Ti2W [P-3m1]; SCAN (remark: doubtful: it includes the strain energy of another functional's geometry); formation energy -0.02 eV per atom
ordered In₀.₆Al₀.₄P₀.₆As₀.₄ [R3m, #160]; r²SCAN; formation energy -0.47 eV per atom